Simulation summary

Crystal & Theory & Result \\
\hline
Σ11(332) grain boundary in Cu with substitutional S at the loose site & PET-MAD (a learned potential) & E_seg per defect -0.116 eV; grain boundary energy 0.707 J/m^2; grain-boundary free volume 0.772 Å \\
Si0.5Ge0.5 contacted by amorphous Ti0.50(Si,Ge)0.50 (wide sample 6) with the Si atom at site 3 of plane 2 (first neighbours: 2 Ge, 2 Si) replaced by Se & r2SCAN (VASP, relaxed) & energy of segregation from the bulk -1.05 eV; change in electron barrier height (ΔΦB,n) -0.285 eV; ΔV on dopant incorporation 7.11 Å^3 \\
second structural variant of the Σ5(210) cobalt grain boundary & PET-MAD (a learned potential) & grain boundary energy 1.56 J/m^2; grain-boundary free volume 0.137 Å \\
C substituting for Si on the film side of the interface between Si and amorphous Ni0.50Si0.50 (sample 3, site 1, coordinated by 1 Ni and 3 Si) & a tunnelling model on r2SCAN (VASP, relaxed) & log10 of the specific contact resistance in Ω cm² -8.81 \\
Si⁰–Si²⁺–O pathway for silicon migration (entry 7, Si–Si distance of 2.40 Å and Si–O–Si angle of 136°) in model A of the interface between (001) silicon and SiO2 at -4.0% strain & PET-MAD (a learned potential) & form. energy w.r.t. the atom in c-Si 3.72 eV; migration barrier 0.481 eV \\
O diffusion in a-SiO2 via the NH–Ge–CH2 path with Ge replacing Si⁴⁺ and both end groups replacing O (model B, around 1, ∠Si–O–Si = 117° and 130°, ε = -2.1%) & HSE06 (VASP, on relaxed structures) & reaction energy ΔE for the diffusion step -1.44 eV; migration barrier 2.82 eV \\
C hopping along Si¹⁺-Si¹⁺-O at a Si(110)/SiO2 interface, model A (entry 30: Si-Si 2.36 Å, Si-O-Si 143°) at +4.0% strain & PET-MAD (a learned potential) & form. energy w.r.t. the atom in c-Si 1.74 eV; reaction energy ΔE for the diffusion step 1.75 eV \\
chemisorbed oxygen on Fe(110) & RPA (GPAW) & energy of adsorption of oxygen at 1/4 ML surface coverage -2.96 eV; differential O adsorption energy from 1/4 to 1/2 ML -2.07 eV; incremental adsorption energy of O from 1/2 to 1 ML coverage -1.18 eV \\
H jump around site 31 in a-SiO2 model E (path P→Si⁴⁺→O, P on one O site, Si-O-Si = 120°, 120°) & PET-MAD (a learned potential) & form. energy w.r.t. the atom in c-Si -2.49 eV; migration barrier 2.11 eV \\
Σ7(123) grain boundary in Mo (structure 2) with S at interstitial site 1 & PET-MAD (a learned potential) & E_seg per defect -2.91 eV; grain-boundary free volume 0.407 Å \\
substitutional As on the Si site (site 5, 8 Ti and 1 Ge neighbors) in the amorphous Ti0.62(Si,Ge)0.38 contact film on Si0.5Ge0.5 (sample 1) & a tunnelling model on r2SCAN (VASP, relaxed) & log10 of the specific contact resistance in Ω cm² -8.96 \\
Ir Σ9(221) GB + V_Ir (loose site) & PET-MAD (a learned potential) & E_seg per defect -1.29 eV; grain boundary energy 1.40 J/m^2; grain-boundary free volume 0.401 Å \\
Al for Si in plane 4 (site 6, with 4 Si as neighbours) at a contact of amorphous Ti0.50Si0.50 on Si, wide sample 6 & r2SCAN (VASP, relaxed) & energy of segregation from the bulk -0.58 eV; change in electron barrier height (ΔΦB,n) 0.371 eV; ΔV on dopant incorporation 3.52 Å^3 \\
Se in a void of the film (site 2, with 2 Ti and 6 Si as neighbours) at a contact of amorphous Ti0.33Si0.67 on Si, sample 3 & PET-MAD (a learned potential, unrelaxed) & energy of segregation from the bulk 0.0218 eV \\
substitutional P on Ge site 3 of plane 5, with 3 Ge and 1 Si nearest neighbors, in sample 9 of an amorphous Ti0.50(Si,Ge)0.50 contact to Si0.5Ge0.5 & r2SCAN (our DFT code, on VASP's structure) & energy of segregation from the bulk -0.172 eV; change in electron barrier height (ΔΦB,n) -0.776 eV \\
As-for-Ge substitution at plane 2, site 2 (4-fold coordinated by Ge) in a-Ti0.50Ge0.50-on-Ge contact sample 1 & r2SCAN (VASP, unrelaxed) & energy of segregation from the bulk -0.415 eV; change in electron barrier height (ΔΦB,n) -0.346 eV \\